* α-cristobalite SiO2(101) with 4.9 single silanols per nm², band of the symmetric Ga-C stretch of CH3 bonded to Ga (mixed with the Ga-O stretch of O bonded to Ga and Si; motion of the slab's own bonds; 2 modes per cell) at the reacting site after the step O-H* + GaMe3 → O-GaMe2* + CH4, 1.6 nm² cell: r2SCAN+rVV10 (remark: such values missed their lab check in r2SCAN+rVV10; the product may have lower forms; less sure, as it couples to atoms that were held) harmonic frequency ω of the band's lowest-frequency mode 539 cm⁻¹, highest harmonic normal-mode frequency within the band 563 cm⁻¹, harmonic IR band position for out-of-plane polarization 558 cm⁻¹, infrared absorption wavenumber (harmonic approx., in-plane field) 549 cm⁻¹
* amorphous oxide with a metal composition of In:Ga:Zn = 2:1:3, In atom (with a share of the trapped electrons; neighbours O at 2.18, 2.20, 2.27 and 2.34 Å; nearest metal Zn at 2.80 Å; 4.44 Å from the defect) at interstitial H (charge -1; as a hydroxyl; nearest metals Zn at 2.3 Å, Zn at 2.3 Å, Zn at 2.5 Å, Zn at 2.6 Å and Zn at 2.8 Å): LAK on r2SCAN geometries (remark: such values missed their lab check, which had only other elements; a learned potential made the glass; metals trap two of the electrons, and in HSE06 such forms are almost never as stable as charge +1; includes a lasting rearrangement of the glass) ¹¹⁵In NMR quadrupolar coupling parameter C_Q -215 MHz, asymmetry η_Q of the quadrupole coupling tensor 0.25
* shorted ferroelectric capacitor with P4mm BaTiO3(001) meeting the terminal Rh plane of RhAl(001) at both interfaces, thickness 17 cation planes, terminated by TiO2, RhAl in the CsCl structure strained to match the ferroelectric, abrupt junctions, single-domain state: PBEsol in Quantum ESPRESSO on r2SCAN+rVV10 geometries (remark: the same calculation in HSE06 missed its lab check; the electrode is strained by up to 5.7%; carriers spilled into the film in r2SCAN+rVV10, so barriers and fields reflect a pinned band edge, not the interface) n-type SBH (polarization away from the interface) 0.18 eV, n-type Schottky barrier with polarisation pointing towards the interface -0.28 eV, hole barrier Φ_h at the interface with negative bound polarization charge 1.64 eV, hole barrier height for polarization directed toward the interface 2.09 eV
* α-Al2O3 [R-3c], C on O's site next to Zr on Al's site, charge 0, spin 1/2, about C1 symmetry, nucleus: Zr with 5 O at 2.00 to 2.18 Å and 1 C at 2.04 Å, part of the defect, 2.04 Å from the atom with the most spin: DD-PBE0 on HSE06 geometries quadrupole interaction constant eQV_zz/h for zirconium-91 19.9 MHz, atomic spin population (Voronoi partitioning) 0.081 electrons
* monoclinic Ga2O3, substitutional Gd on the Ga site, charge-neutral, on the Ga(oct) sublattice: r2SCAN meta-GGA off-center displacement of Gd 0.21 angstrom
* H2(ads) → 2 H(ads) on Al-terminated Al3Ta(110), Cl precoverage 8.6 nm⁻², surface cell area 1.4 nm²: rev-vdW-DF2 (remark: the layer has a lower arrangement that the search missed; the surface itself rearranges; may include a further rebuilding of the surface; the saddle is mainly another motion than the bond's breaking) d(H–H) at the saddle point for the bond being cleaved 0.78 angstrom, magnitude of the TS imaginary frequency with the slab atoms held fixed 567 cm⁻¹, total net Bader charge of the adsorbed species in the TS geometry -0.05 e, ZPE correction to E_a,fwd 0.02 eV
* ordered Hf0.5Zr0.5O2 [#7], vacancy on the Hf sublattice, total magnetic moment 1 μB for q = -3 and 0 μB for q = -4: DD-r2SCAN (remark: one charge is never the lowest (negative U); such values missed their lab check) vertical emission energy for radiative electron capture at charge state -3 2.42 eV, vertical defect-to-conduction-band transition energy, initial charge -4 5.67 eV
* reaction Ir(MeCp)(cod)* → Ir(cod)* + (MeCp)* on Ir(111) precovered with 5.6 NH per nm², 1.61 nm² cell, cod: 1,5-cyclooctadiene: harmonic transition-state theory on optB88-vdW//rev-vdW-DF2 (remark: the same calculation in rev-vdW-DF2 missed its lab check on clean surfaces' barriers; the layer has a lower arrangement that the search missed; the search may have missed a lower arrangement of the layer; DFT didn't follow the whole path; may be too fast, as any rise to the separated fragments isn't counted) log10 of the forward rate constant in s⁻¹ at 200 °C -7.5, log10 of the forward rate constant in s⁻¹ at 300 °C -4.0, log10 of the forward rate constant in s⁻¹ at 400 °C -1.6, log₁₀ of the reaction probability per gas-surface collision at 300 °C, without blocking by the layer -11.2
* layered hexagonal (held flat) AlN with Mg on 8.33% of the cation sites and Ti on 8.33% of the cation sites, clamped to the wurtzite phase's (0001) plane at +1% biaxial strain, one quasi-random Al40Mg4Ti4N48 cell: r2SCAN meta-GGA (remark: not checked against measurements) a 3.182 angstrom, c-axis lattice parameter 4.367 angstrom
* 4H-SiC [P63mc], interstitial Rh, 4H polytype, charge 0, spin 1/2, about C1 symmetry, nucleus: Rh with 4 C at 1.96 to 2.21 Å and 6 Si at 2.14 to 2.57 Å, part of the defect, 1.96 Å from the atom with the most spin: DD-PBE0 on HSE06 geometries (remark: transition-metal guests' couplings missed their lab check; the orbital term is left out, and may be large) A_iso(¹⁰³Rh) 19.5 MHz, anisotropic ¹⁰³Rh hyperfine constant b (A∥ = a + 2b) 9.42 MHz
* wurtzite CdS (P63mc) with In on 1.39% of the Cd sites (2.8×10²⁰ cm⁻³), periodic array of neutral dopants, at the undoped r2SCAN+rVV10 lattice, no spin-orbit coupling: TASK on r2SCAN geometries (remark: not checked against measurements) number of conduction electrons per impurity atom 1
* NbN [P-6m2], Sb migration by the vacancy mechanism, on Nb's site, paired with a vacancy of Nb: r2SCAN meta-GGA (remark: not checked against measurements; activation energies built on it missed their lab check) migration energy in the (001) plane 3.06 eV, E_m (3D), upper bound 3.50 eV, peak energy of the highest impurity–vacancy exchange step, measured from the most strongly bound impurity–vacancy pair 1.47 eV
* Al-doped CdTe (F-43m, 4.5×10²⁰ cm⁻³, 3.12% of Cd sites substituted), ordered neutral dopants, r2SCAN+rVV10 lattice parameters of the pristine host, spin-orbit coupling neglected: LAK on r2SCAN geometries (remark: not checked against measurements) band velocity renormalization v/v_undoped at the Fermi surface (corrected for Brillouin-zone folding) 0.97, unfolded-band spectral weight at k_F 90 %, Al character of the band at the Fermi surface 4.7 %, band weight on replaced host atom (undoped, at FS) 1.4 %
* hydroxylated anatase TiO2(001) at a terminal OH coverage of 4.7 nm⁻², C atom (bonded to N and 2 C; C-N 1.37 Å, C-C 1.40 to 1.41 Å) of intact adsorbed benzotriazole, coverage = 0.78/nm2: PBEsol ΔSCF on r2SCAN+rVV10 geometries (remark: not checked against measurements; the real surface's full reconstruction is left out) core-level C 1s binding-energy shift (relative to C bonded to N and 2 C in gaseous benzotriazole, 1.38, 1.40 and 1.41 Å from its heavy neighbours) 0.00 eV
* Mo(110) with one threefold-site O atom per two top-layer Mo atoms (2×1 periodicity), N atom (in C9H24HfN3; bonded to 2 C and Hf, and to Mo of the surface) of reacted Hf(NEtMe)4 (split into C9H24HfN3 (on Mo and O) and C3H8N (on Mo)), coverage = 0.55/nm2: r2SCAN ΔSCF on r2SCAN+rVV10 geometries (remark: its lab check passed, but had no case like this; other products may be lower) BE(N 1s) relative to the Fermi edge with single-line experimental calibration 398.07 eV
* zinc blende InP [#216], Cd-C pair (Cd_In–C_P), charge -1, spin 1/2, about C3v symmetry, nucleus: In with 4 P at 2.55 to 2.57 Å, 6.57 Å from the atom with the most spin, mean of 3 alike: HSE06 hybrid DFT atomic spin population (Voronoi partitioning) 0.005 electrons, N_s↑ − N_s↓ in the atom's PAW sphere 0.001 electrons, spin-up minus spin-down p occupation in the atom's PAW sphere 0.005 electrons, d contribution to the site's PAW-sphere spin magnetisation 0.001 electrons